Simulation summary

Si0.5Ge0.5(100)-(2×1), with one Cl on each dimer atom, one impact of a neutral 15 eV Ar atom, incident along the normal, aimed at a point 0.1 Å from the highest atom, which is Cl, on a line that passes 0.10 Å from Cl 2.0 Å above the top and 0.75 Å from Ge at the top, slab at 0 K, depths below the host's highest atom, negative above it / r2SCAN molecular dynamics (remark: one trajectory, not a mean) / potential energy change at 1.3 fs -0.01 eV / potential energy change at 8.9 fs 0.06 eV / potential energy change at 16.6 fs 0.97 eV / potential energy change at 25.1 fs 5.87 eV / potential energy change at 29.5 fs 8.48 eV / potential energy change at 54.4 fs 2.42 eV
Mo(110) surface with θ_O = 0.5 ML in threefold hollow sites and (2×1) order, one impact of a neutral 15 eV Ar atom, along the normal, aimed 0.1 Å from the highest Mo atom, closest distance of the line 1.77 Å to O 1.1 Å above the top and 1.78 Å to O 1.1 Å above the top, with the slab at 0 K, depths taken from the host's highest atom, positive beneath, negative above / r2SCAN molecular dynamics (remark: one trajectory, not a mean) / potential energy change at 64.5 fs 6.10 eV / potential energy change at 77.2 fs 6.19 eV / potential energy change at 89.8 fs 5.85 eV / potential energy change at 115 fs 7.09 eV / potential energy change at 127.5 fs 6.80 eV / potential energy change at 167.8 fs 5.20 eV
pristine TiN(100), one impact of a neutral 50 eV Ar atom, incident at 55° from the normal, on a line that passes 1.00 Å from N at the top and 0.68 Å from Ti 0.2 Å below the top, slab at 0 K, depths below the host's highest atom, negative above it / r2SCAN molecular dynamics (remark: one trajectory, not a mean) / potential energy change at 0.8 fs -0.03 eV / potential energy change at 5 fs -0.04 eV / potential energy change at 9.2 fs -0.04 eV / potential energy change at 13.4 fs -0.01 eV / potential energy change at 17.6 fs 0.12 eV / potential energy change at 21.8 fs 0.77 eV
initially bare diamond(100), with symmetric dimers (2×1), then modified (added F: 4.0 per nm²), recoil ejection of F from the surface, single trajectory, topmost F bonded to 1 surface C atom and given 5.59 eV of kinetic energy along the outward normal, 1.01 nm² supercell, T = 0 K / r2SCAN molecular dynamics / potential energy change at 7.6 fs 1.72 eV / potential energy change at 17.61 fs 3.55 eV / potential energy change at 31.84 fs 4.45 eV / potential energy change at 50.04 fs 4.65 eV
fluorinated monoclinic HfO2(-111), with 18.3 F per nm², one impact of a neutral 5 eV Cl atom, incident along the normal, aimed at a point 0.1 Å from the highest Hf atom, on a line that passes 0.54 Å from F 1.8 Å above the top and 0.10 Å from Hf at the top, slab at 0 K, depths below the host's highest atom, negative above it / r2SCAN molecular dynamics (remark: the total energy wasn't well conserved; one trajectory, not a mean) / potential energy change at 609.6 fs 1.36 eV
amorphous SiO2 with OSiMe3 and OH coverages of 2.1 and 2.1 nm⁻² respectively, one impact of a neutral 50 eV Ar atom, incidence along the surface normal, impact parameter 1.65 Å with respect to H at height 1.5 Å and 0.92 Å with respect to O at depth 1.2 Å, surface temperature 0 K, depth counted downward from the top host atom / r2SCAN molecular dynamics (remark: the total energy wasn't well conserved; one trajectory, not a mean; a learned potential made the glass) / potential energy change at 0.8 fs -0.02 eV / potential energy change at 5 fs 0.03 eV / potential energy change at 9.2 fs 0.29 eV / potential energy change at 13.4 fs 0.98 eV / potential energy change at 17.6 fs 1.61 eV / potential energy change at 21.9 fs 2.52 eV
H-saturated Si(111) (one H per top Si) after 7.8 nm⁻² of exchange, F replacing H, one impact of a neutral 25 eV Ar atom, normal-incidence trajectory, lateral offset 1.72 Å from F (1.6 Å above top) and 1.72 Å from Si (at top), T = 0 K, depths from the top host atom (positive into the slab) / r2SCAN molecular dynamics (remark: one trajectory, not a mean) / potential energy change at 39.3 fs 14.05 eV / potential energy change at 45.3 fs 13.58 eV / potential energy change at 109.6 fs 17.67 eV / potential energy change at 157.6 fs 16.00 eV / potential energy change at 205.6 fs 14.63 eV / potential energy change at 253.6 fs 14.61 eV
bixbyite In2O3(111) fluorinated with 3.4 bridging F per nm², recoil ejection of O from the surface, PKA: O with 3 O–In bonds to the surface, depth from topmost atom: 0.63 Å, E_PKA = 6.958 eV, direction: outward normal, cell: 1.78 nm², temperature: 0 K, one trajectory / r2SCAN molecular dynamics / potential energy change at 5.99 fs 0.87 eV / potential energy change at 12.8 fs 2.97 eV / potential energy change at 20.12 fs 4.60 eV / potential energy change at 31.84 fs 5.37 eV / potential energy change at 46.86 fs 5.92 eV / potential energy change at 67.73 fs 6.12 eV
monolayer WSe2, one impact of a neutral 50 eV Ar atom, incidence angle 0°, b = 1.12 Å from the topmost Se and b = 1.16 Å from W 1.7 Å below the top, T_slab = 0 K, depth below the uppermost host atom, negative above / r2SCAN molecular dynamics (remark: one trajectory, not a mean) / potential energy change at 23.7 fs 20.21 eV / potential energy change at 30.3 fs 23.29 eV / potential energy change at 90.8 fs 27.12 eV / potential energy change at 173.2 fs 30.46 eV / potential energy change at 243.8 fs 30.25 eV / potential energy change at 300.1 fs 28.85 eV
restructured a-Si3N4 with NH2 and NH, one impact of a neutral 5 eV Cl atom, normal impact, aimed 0.1 Å from the top Si atom, perpendicular distances of the path 0.60 Å to H 0.7 Å above the top and 0.66 Å to N level with the top, slab temperature 0 K, depth zero at the host's highest atom, positive into the slab, negative above / r2SCAN molecular dynamics (remark: the total energy wasn't well conserved; one trajectory, not a mean; a learned potential made the glass) / potential energy change at 1.3 fs -0.44 eV / potential energy change at 13.3 fs -0.53 eV / potential energy change at 25.3 fs 0.16 eV / potential energy change at 39.2 fs 0.42 eV / potential energy change at 58.4 fs 1.38 eV / potential energy change at 80.2 fs 2.10 eV
OH,H-passivated GaN(10-10) (1 OH per outermost Ga, 1 H per outermost N), recoil ejection of OH from the surface, 0.99 nm² cell, 0 K, one simulation of a 5.243 eV kick along the outward normal to the whole OH unit, which is anchored by 1 O-Ga bond and whose O sits 0.48 Å below the top atom / r2SCAN molecular dynamics / potential energy change at 7.28 fs 1.24 eV / potential energy change at 15.85 fs 2.66 eV / potential energy change at 26.35 fs 3.65 eV / potential energy change at 39.85 fs 4.23 eV / potential energy change at 57.85 fs 4.56 eV / potential energy change at 78.85 fs 4.73 eV
freestanding 1L h-BN, one impact of a neutral 5 eV F atom, 0° incidence (along the surface normal), flight line 0.71 Å from B and 0.73 Å from N in the top plane, slab temperature 0 K, depth = distance below the highest host atom, negative if above / r2SCAN molecular dynamics (remark: one trajectory, not a mean) / potential energy change at 1.2 fs -0.47 eV / potential energy change at 9.6 fs -0.77 eV / potential energy change at 17.8 fs -0.72 eV / potential energy change at 27.7 fs 2.25 eV / potential energy change at 33.8 fs 0.69 eV / potential energy change at 74.4 fs 2.36 eV
reconstructed a-InGaZnO4 surface with OH, where Cl has displaced OH at 5.2 per square nanometre, recoil ejection of GaCl from the surface, kick along the outward normal to the group GaCl as a whole with ligands that it shared with its neighbours, which has 3 Ga-O and 1 Cl-In bonds to the surface and whose Ga lies 3.27 Å below the highest atom, 1.16 nm² cell at 0 K, one trajectory after a recoil of 15.49 eV / r2SCAN molecular dynamics (remark: a learned potential made the glass) / potential energy change at 10.3 fs 1.58 eV / potential energy change at 20.8 fs 4.11 eV / potential energy change at 32.8 fs 6.61 eV / potential energy change at 46.3 fs 7.80 eV / potential energy change at 61.3 fs 8.48 eV / potential energy change at 79.3 fs 9.10 eV
Cl-modified GaAs(110) (1.5 Cl nm⁻² added to the bare surface), recoil ejection of GaCl from the surface, 5.022 eV center-of-mass recoil of GaCl along the outward normal, with its Ga atom 1.79 Å below the highest atom and 3 Ga-As bonds to the substrate, cell area 1.35 nm², T = 0 K, one trajectory / r2SCAN molecular dynamics / potential energy change at 292.51 fs 3.92 eV
pristine Al(110) after an uptake of 2.2 O atoms nm⁻², recoil ejection of Al from the surface, one trajectory following a 8.335 eV push of Al directly away from the surface along its normal, 6 Al-Al and 2 Al-O bonds holding it, 1.29 Å beneath the uppermost atom, 0.90 nm² cell at 0 K / r2SCAN molecular dynamics / potential energy change at 71.41 fs 5.38 eV / potential energy change at 83.03 fs 4.09 eV / potential energy change at 99.32 fs 6.29 eV / potential energy change at 119.92 fs 4.90 eV / potential energy change at 149.8 fs 7.29 eV
fluorinated α-Al2O3(0001) (5.1 terminal + 5.1 bridging F nm⁻²), recoil ejection of F from the surface, PKA: F with 3 F–Al bonds to the surface, depth from topmost atom: 2.33 Å, E_PKA = 14.99 eV, direction: outward normal, cell: 1.37 nm², temperature: 0 K, one trajectory / r2SCAN molecular dynamics / potential energy change at 45.65 fs 9.21 eV / potential energy change at 58.72 fs 10.27 eV / potential energy change at 71.16 fs 10.60 eV